Computed values

Crystal & System & Method & Remark & Result \\
\hline
clean 4H-SiC(11-20) surface & surface C atom (bonded to H and 3 Si; level with the adsorbate-free surface's top heavy atom) beside reacted H2O (split into OH (on Si) and H (on C)), adsorbed at an areal density of 0.93/nm² & r2SCAN on r2SCAN+rVV10 geometries & other products may be lower & ground-state q_Bader(C) -2.16 e; net Bader charge of the core-ionized carbon atom, core-hole charge included -2.07 e \\
bare Cu(111) slab & C atom (bonded to 2 H, N and C) of intact adsorbed AlH3(NEtMe2), adsorbed at an areal density of 1.14/nm² & r2SCAN on r2SCAN+rVV10 geometries & at best metastable, as a reacted form is lower & ground-state q_Bader(C) 0.31 e \\
a-SiO2 (4.1 OH/nm²) & C atom (in a molecule with no bond to the surface; bonded to 3 H and C) of intact adsorbed HNEtMe, adsorbed at an areal density of 0.69/nm² & r2SCAN on r2SCAN+rVV10 geometries & one small patch, and a learned potential made the glass; the surface is metastable, as it has a lower form; at best metastable, as a reacted form is lower & ground-state q_Bader(C) -0.03 e; net Bader charge of the core-ionized carbon atom, core-hole charge included -1.13 e; change in adsorbate Bader electron population from the ground state to the core-hole state (overestimates electron transfer) 0.07 \\